{"formula": "AgNCO", "sg": "P2_1/m", "case": "substitutional Ge impurity at the N site, sublattice concentration 1/8", "xc": "r2SCAN+D3(BJ)", "ΔE_sub [eV]": 2.5}